- Sr2Zn2Al (Immm): r2SCAN (remark: without LO-TO splitting) highest Γ-point phonon frequency 276 cm^-1
- CsNbS3 (Amm2): PBEsol (remark: without LO-TO splitting) highest Γ-point phonon frequency 470 cm^-1
- GeSi7 (Cm), -2.4% biaxial strain in the (001) plane, other dimensions held: HSE06 (remark: without LO-TO splitting) highest Γ-point phonon frequency 547 cm^-1
- tetragonal Pd1 Ta2 (I4/mcm): EAM (force field) (remark: without LO-TO splitting) highest Γ-point phonon frequency 253 cm^-1
- La4NiGa3 (Pmm2): HSE06 (remark: without LO-TO splitting) highest Γ-point phonon frequency 185 cm^-1
- NiAs-type SnCu (P6₃/mmc): LDA (remark: without LO-TO splitting) highest Γ-point phonon frequency 240 cm^-1
- tetragonal Nb1 Pt6 Ti1 (P4/mmm): PET-MAD-S 1.6 (machine-learned potential) (remark: without LO-TO splitting) highest Γ-point phonon frequency 272 cm^-1
- monoclinic In5 Pd2 Sr1 (C2/m), using the SrCu₂In₅ cell parameters: MACE-MPA-0 (machine-learned potential) (remark: without LO-TO splitting) highest Γ-point phonon frequency 206 cm^-1